DFT results

- BaSrMgZn (space group No. 99): DFT (r2SCAN) EFG tensor eigenvalue Vzz for Zn 0.02 ×10²¹ V/m²
- SrSn4Se6 (space group P1): r²SCAN+rVV10 average QTAIM charge of Sr 1.52 e, average QTAIM charge of Sn 0.96 e, average QTAIM charge of Se -0.89 e